1. Ca2Ru2O7 [Fd-3m]: r2SCAN + SOC μ_orb of Ru (spins ∥ c) -0.008 μB, μ_orb of Ru (spins ∥ [110]) -0.008 μB
2. FeNi2 [Pnma]: r2SCAN + SOC μ_orb of Fe (spins ∥ b) 0.054 μB, local orbital moment on Fe for spin quantisation along the a axis 0.053 μB